First-principles data

PtTa3Hf2 (R-3m) by rev-vdW-DF2 -> mean density of states in a window of roughly ±0.2 eV centred on EF 0.698 states/eV per atom
GaInSbAs (P4/nmm) by PBEsol (remark: doubtful) -> mean density of states in a window of roughly ±0.4 eV centred on EF 0.380 states/eV per atom